Computed values

Within r2SCAN, Ag31Pb2Cu16O4(PO4)15 in P1 is found to have a volume of 13.0 Å³ per atom. La3Cu5 in R-3m, #166 was studied in r2SCAN, where its volume equals 22.1 Å³ per atom.